Computed values

CaZnCdTeO6 (R3) was studied in SevenNet-0 (machine-learned potential), where its E_form equals -1.60 eV atom⁻¹.
A sheet of Ga3TeSeS was studied in HSE06 (remark: doubtful), where its IP equals 5.73 eV.
Within HSE06, a Mg-on-Si substitution (site 3 of 7) in 21R-SiC (14.3% Mg substitution) is found to have a calculated energy gap between occupied and unoccupied states of 0.000 eV.
A Rb-on-Cs substitution in CsCeCuS3 (Cmcm) (25% Rb substitution) was studied in HSE06, where its calculated largest energy gap near the Fermi level equals 1.903 eV and its calculated energy gap between occupied and unoccupied states equals 1.903 eV.
Within LDA, a neutral vacancy on the S sublattice (site 1 of 3) in ordered Mg0.4Zn0.6S (I-4m2) (50 atoms/cell) is found to have a calculated largest energy gap near the Fermi level of 1.977 eV and a calculated energy gap between occupied and unoccupied states of 1.977 eV.
MgCdZnTe3 (Cm) was studied in mBEEF, where its harmonic average of the effective mass of holes over crystal directions equals 0.347 m_e.
N substituting for O in NiTiO3 (R3c) (1 in 24) was studied in r2SCAN (remark: not the ground state), where its net μ_spin per cell equals 15 μB and its largest local magnetic moment (spin contribution) equals 1.649 μB.
WIrO4 (Cmmm) was studied in r2SCAN, where its electronic density of states near the Fermi level (within about 0.2 eV) equals 0.234 states/eV per atom.
A neutral vacancy on the As sublattice (7-fold site) in HfZrTiPd2Ni2As4 (Pm) (vs. pure elements, 44 atoms/cell) was studied in r2SCAN, where its formation energy E_f equals 3.25 eV.
Within r²SCAN+SOC, the Nb4VC5 (110) surface (C2/m) (5.9 Å thick film) (remark: doubtful: it includes the strain energy of another functional's geometry) is found to have a γ_surf of 3.21 J/m².
Within PBEsol+DMFT, CuAsO4 (I-4) is found to have a long-time d-shell moment in the paramagnet (maximum over sites) of 0.000 μB and a maximum equal-time d-shell moment of 0.828 μB.
the NiVO4 (001) surface (C2/m) (6.0 Å thick film) was studied in PBEsol, where its magnetic moment per atom equals 0.19 μB per atom.
Within LDA, the BeZnS2 (010) surface (Pmn21) (7.2 Å thick film) (remark: doubtful: it includes the strain energy of another functional's geometry) is found to have a γ_surf of 0.83 J/m².
Within r2SCAN, neutral interstitial Sr in Sr2SnGe2 (P4/mbm) (30 atoms/cell) (remark: doubtful: the cell's symmetry or starting geometry may have kept it from a lower structure) is found to have an electronic density of states near the Fermi level (within about 0.4 eV) of 0.357 states/eV per atom.
Within r2SCAN, the Mg4RhPd2Au (11-20) surface (R-3m) (6.7 Å thick film) is found to have a WF of 4.12 eV.
An Au-on-Ag substitution in Zr5AgSn3 (P63/mcm) (1 of 4 replaced) was studied in HSE06 (remark: doubtful: it includes the strain energy of another functional's geometry), where its energy of substitution equals -0.84 eV.
Within r²SCAN+rVV10, a neutral Pd-on-In antisite in MnPd6In (P4/mmm) (32-atom cell, from the pure elements) is found to have a formation energy E_f of 1.82 eV.
Within PBEsol+DMFT, a P-on-Te substitution in TiTe (Pnma) (1 of 16 replaced) is found to have a long-time d-shell moment in the paramagnet (maximum over sites) of 0.397 μB and a maximum equal-time d-shell moment of 1.739 μB.
Within r²SCAN+rVV10, a Cd-on-Fe substitution in LiFeSn2O6 (C2/c) (1 of 4 replaced) (remark: not the ground state) is found to have a net μ_spin per cell of 14 μB and a largest local magnetic moment (spin contribution) of 3.945 μB.
A S-on-As substitution in MgZnSn2As4 (I-4) (1 of 16 replaced) was studied in LDA (remark: doubtful: it includes the strain energy of another functional's geometry), where its energy of substitution equals -0.44 eV.
Within MS1, a Sc-on-Hf substitution (site 2 of 2) in Hf4ZnGeC2 (P-6m2) (1 of 16 replaced) is found to have an electronic density of states near the Fermi level (within about 0.4 eV) of 0.422 states/eV per atom.
Hf3Ge3N8 (C2) was studied in DD-RSH-CAM, where its calculated largest energy gap near the Fermi level equals 3.311 eV and its calculated energy gap between occupied and unoccupied states equals 3.311 eV.
Within LDA, a W-on-Ti substitution in Ti2VAu (P42/mmc) (1 of 16 replaced) (remark: doubtful: it includes the strain energy of another functional's geometry) is found to have an energy of substitution of 0.84 eV.
Fe5Pt4Ni7 (Pmmm) was studied in vdW-DF2, where its electronic density of states near the Fermi level (within about 0.4 eV) equals 0.840 states/eV per atom, its spin polarization near the Fermi level equals -51.96 % and its largest local magnetic moment (spin contribution) equals 2.912 μB.